Simulation summary

r2SCAN+rVV10 gives W2ScLuN6 [C2/c] a lowest optical vibration at Γ of 66 cm⁻¹ and a highest vibration at Γ, with the longitudinal shift of 1062 cm⁻¹. r2SCAN+rVV10 gives B2 CsCl a lowest optical vibration at Γ of 107 cm⁻¹ and a highest vibration at Γ, with the longitudinal shift of 166 cm⁻¹. r2SCAN+rVV10 predicts that LiSbS2 [Cmc2_1] has a lowest optical vibration at Γ of 48 cm⁻¹ and a highest vibration at Γ, with the longitudinal shift of 413 cm⁻¹. r2SCAN+rVV10 predicts that NaPF6 [Fm-3m] has a lowest optical vibration at Γ of -50 cm⁻¹ and a highest vibration at Γ, with the longitudinal shift of 923 cm⁻¹.